DFT results

We ran isotropic Eliashberg theory in r2SCAN on tetragonal LaPdSn3 in I4mm, No. 107 and found that its isotropic Eliashberg Tc is 0.0 K. We ran isotropic Eliashberg theory in PBEsol on orthorhombic Ca2Cu2Ga in Immm, No. 71 and found that its isotropic Eliashberg Tc is 0.0 K. We ran isotropic Eliashberg theory in PBEsol on orthorhombic La2RhN3 in Immm, No. 71 and found that its isotropic Eliashberg Tc is 0.0 K. When orthorhombic HfTaMo in Imma, No. 74 is calculated with isotropic Eliashberg theory in PBEsol, the isotropic Eliashberg Tc is 0.4 K.